Simulation summary

When La-doped t-ZrO2 (P42/nmc, 12.5% cation substitution, 3.12% of O sites vacant for charge compensation, dopants filling successive cation planes normal to the polar-phase c axis) (Zr28La4O62 periodic cell, no epitaxial constraint, relaxed lattice) is calculated with PBEsol (remark: the same calculation in r2SCAN+rVV10 missed its lab check; the tetragonal cell is distorted, and is tetragonal only on average), the energy relative to the monoclinic phase is -35.5 meV per formula unit.

We ran PBEsol on antipolar orthorhombic (Pbca) ZrO2 with Ga on 12.5% of the cation sites and Nb on 12.5% of the cation sites (stress-free, one quasi-random Zr24Ga4Nb4O64 cell) (remark: not checked against measurements) and found that its energy relative to the monoclinic phase is 68.3 meV per formula unit.